NiMo3Se8 (R-3)
functional: PBEsol
net magnetic moment μ: 0.3 μ_B/atom

Rb2PdOSe (Imm2)
functional: r²SCAN
remark: without LO-TO splitting
highest-frequency Γ mode without LO–TO splitting: 417 cm-1

RbLiBr2 (Immm), -1.5% uniaxial strain along [100]
functional: vdW-DF2
strain energy per atom: 0.595 meV/atom
axial stress under uniaxial loading (tensile positive): -0.360 GPa

Ge2Sn4SiC (Amm2), +1.6% uniaxial strain along [100], other dimensions held
functional: r²SCAN
wavenumber of the lowest-lying optical phonon at the Brillouin zone centre (negative if imaginary): 48.84 cm-1

MoBiAs (C2/m)
functional: r²SCAN
mass per unit volume: 9.037 g/cc
mean nearest-neighbour distance: 2.716 angstrom
a-axis lattice constant: 12.17 angstrom
length of lattice vector b: 3.223 angstrom
c-axis lattice parameter: 8.628 angstrom
conventional-cell β: 124.4 degrees

BaSrZnAs2 (Cmc21)
functional: HSE06
calculated min. direct gap: 1.105 eV
hole effective mass (harmonic mean over directions): 0.287 m_0

Ba4PBiO (I4mm)
functional: rSCAN
effective mass of electrons: 0.24 m_0

beta-copper tetraiodomercurate
functional: r²SCAN
remark: without LO-TO splitting
highest-frequency Γ mode without LO–TO splitting: 136 cm-1

CaZr2SeO8 (Cmmm)
functional: r²SCAN
remark: without LO-TO splitting
highest-frequency Γ mode without LO–TO splitting: 789 cm-1

SnGeSi2O8 (Cmm2)
functional: LDA
remark: doubtful: it includes the strain energy of another functional's geometry
E_f: -2.5 eV per atom

In2Al3As3Bi2 (R3m), on the lattice of In2Al3As3Sb2
functional: r²SCAN
remark: without LO-TO splitting
highest-frequency Γ mode without LO–TO splitting: 350 cm-1

LaGa3Al (I4mm)
functional: HSE06
remark: doubtful: it includes the strain energy of another functional's geometry
E_f: -0.5 eV per atom